DFT results

Within HSE, Mg on Si's site next to vanadium (V, which isn't a vacancy) on Si's site in 4H-SiC (P63mc) (4H polytype, charge +1, spin 1, on the hexagonal site of Si and the quasi-cubic site of Si, about Cs symmetry) is found to have a net spin on all the C atoms of 1.85 electrons, a net spin on all the Mg atoms of 0.10 electrons, a net spin on all the Si atoms of 0.07 electrons and a net spin on all the V atoms of -0.02 electrons. Nickel on a lattice site in cubic diamond (C) (charge -1, spin 3/2, about Td symmetry) was studied in HSE, where its net spin on all the C atoms equals 1.55 electrons and its net spin on all the Ni atoms equals 1.45 electrons.